{"compound": "Ca2MgBiN", "space_group": "P4/mmm, No. 123", "method": "DFT (r2SCAN)", "calcium phonon band centre [1/cm]": 193, "magnesium phonon band centre [1/cm]": 213, "bismuth phonon band centre [1/cm]": 76, "nitrogen phonon band centre [1/cm]": 370}